α-cristobalite SiO2(101) surface with 4.9 single silanol groups per nm², band of the Zn-O stretch of OH bonded to Zn (mixed with the Zn-O stretch of O bonded to Si and Zn; motion of the slab's own bonds; one mode per cell) at the reacting site before the step Zn-O-H* + Hf(NMe2)4 → Zn-O-Hf(NMe2)3* + HNMe2 (earlier: ZnMe2 binds at O-H and loses Me as CH4, then H2O replaces the grafted group's Me with OH, releasing CH4), cell area 1.6 nm² by r2SCAN+rVV10 (remark: not checked against measurements; less sure, as it couples to atoms that were held) → infrared intensity per cell for polarization perpendicular to the surface 6.2 km/mol